Simulation summary

According to r2SCAN meta-GGA, KPtUS$_3$ in Cmcm, #63 has a ⟨V$_{Bader}$⟩(K) of 20.9 Å3, a ⟨V$_{Bader}$⟩(Pt) of 21.2 Å3, a ⟨V$_{Bader}$⟩(U) of 18.5 Å3 and a ⟨V$_{Bader}$⟩(S) of 27.1 Å3.
According to r2SCAN meta-GGA, Mg2Pt2Al3 in C2/m has a bare Drude plasma energy of 5.34 eV, a minimum Drude plasma frequency over polarization directions of 3.50 eV, a lowest plasmon energy ħω_pl of 17.32 eV, a −Re(ε)/Im(ε) at a wavelength of 633 nm of 0.09, a total solar absorptance of an opaque surface of 38 % and a T$_{lum}$ (film thickness 10 nm) of 25 %.
According to r2SCAN meta-GGA, TiMn$_2$B$_4$ in Immm, #71 has an elastic modulus c$_{11}$ of 586 GPa, an elastic modulus c$_{12}$ of 121 GPa, an elastic modulus c$_{13}$ of 83.3 GPa, an elastic modulus c$_{22}$ of 420 GPa, an elastic modulus c$_{23}$ of 99.5 GPa and an elastic modulus c$_{33}$ of 559 GPa.
According to r2SCAN meta-GGA, Ag$_5$AsS$_5$ in C2/m, #12 has a number of electrons in occupied 4d states per Ag atom of 9.7, a barycentre of the filled part of the Ag 4d band referenced to the Fermi energy of -4.06 eV, a number of electrons in occupied 4s states per As atom of 1.9, a barycentre of the filled part of the As 4s band referenced to the Fermi energy of -10.69 eV, a number of electrons in occupied 4p states per As atom of 2.6 and a number of electrons in occupied 3p states per S atom of 4.7.
At the r2SCAN+rVV10 shifted to the HSE06 gap level, KIn2AlCl6 in P-3m1, trigonal shows a long-wavelength index of refraction of 1.81, an electronic dielectric constant of 3.28, a refractive index at a wavelength of 589 nm of 1.87, a long-wavelength refractive-index anisotropy of 0.035, a 589 nm birefringence of 0.044 and a reciprocal dispersive power of 21.
At the r2SCAN meta-GGA level, ScZrAs$_2$ in I4$_1$/amd, #141 shows a shear modulus G of 68.1 GPa, a Young's modulus of 169 GPa, a negative ratio of transverse to axial strain of 0.24, a theoretical density of 5.84 g/cm³, a bulk modulus of elasticity of 110 GPa and a universal anisotropy index (5G_V/G$_R$ + K$_V$/K$_R$ − 6) of 0.89.
According to r2SCAN meta-GGA, Sr$_5$Ag$_3$ in I4/mcm, #140 has an atomic volume of 35.9 Å3/atom.
According to r2SCAN+U, CeYAc$_2$O$_6$ in P2$_1$/c, #14 has a nearest-neighbour bond length d(Y–O) of 2.25 Å, a nearest-neighbour bond length d(Ce–O) of 2.36 Å and a nearest-neighbour bond length d(Ac–O) of 2.47 Å.
According to r2SCAN meta-GGA, WAl$_2$ in P6$_4$22, #181 has an electric field gradient V$_{zz}$ at W of -1.47 ×10²¹ V/m², an asymmetry parameter of the electric field gradient at W of 0.08, an electric field gradient V$_{zz}$ at Al of -2.32 ×10²¹ V/m², an asymmetry parameter of the electric field gradient at Al of 0.07, an abs(C$_Q$) for Al of 8.22 MHz and a highest zero-field quadrupole resonance frequency of the Al nuclei of 2.46 MHz.
At the r2SCAN meta-GGA level, V$_5$Ru$_6$Pt in Immm, #71 shows a ΔH$_f$ of -0.29 eV/atom.
At the r2SCAN meta-GGA level, La$_2$CuS$_4$ in P2$_1$/c, #14 shows a conduction-band density-of-states effective mass of 4.7 mₑ, an effective density of states in the conduction band at 300 K of 2.6e+20 cm⁻³, an energy of the next conduction band above the lowest one of 0.00 eV, a hole mass of 1.5 mₑ, a m*$_{DOS}$,h of 2.5 mₑ and a N$_v$ at 300 K of 1e+20 cm⁻³.
According to r2SCAN meta-GGA, Sr$_3$Ag$_2$Ge$_3$ in Cmcm, #63 has a Re ε$_r$ at 633 nm wavelength of 7.3 and an imaginary part of the dielectric constant at a wavelength of 633 nm of 15.
According to r2SCAN meta-GGA, YRuGe in Pnma, #62 has a shear modulus G of 52.1 GPa, a Young's modulus of 138 GPa, a negative ratio of transverse to axial strain of 0.33, a theoretical density of 7.80 g/cm³, a bulk modulus of elasticity of 131 GPa and a universal anisotropy index (5G_V/G$_R$ + K$_V$/K$_R$ − 6) of 0.43.
According to r2SCAN meta-GGA, Sc3Fe2Ge7 in Cmmm has a scandium 3d density of states at the Fermi energy per eV per scandium atom of 0.61, an iron 3d density of states at the Fermi energy per eV per iron atom of 0.96, a germanium 4s density of states at the Fermi energy per eV per germanium atom of 0.049 and a germanium 4p density of states at the Fermi energy per eV per germanium atom of 0.23.
At the r2SCAN meta-GGA level, Tm$_2$Ni$_2$Sn in P4/mbm, #127 shows a CIELAB lightness L* of 79, an a* of 2, a CIELAB b* (+ yellow, − blue) of 3 and a C* value in CIELAB color space of 4.
At the r2SCAN meta-GGA level, ZnHfO$_3$ in R-3c, #167 shows an elastic modulus c$_{11}$ of 371 GPa, an elastic modulus c$_{12}$ of 187 GPa, an elastic modulus c$_{13}$ of 135 GPa, an elastic modulus c$_{33}$ of 242 GPa, an elastic modulus c$_{44}$ of 93.4 GPa and an elastic modulus c$_{14}$ of -11.9 GPa.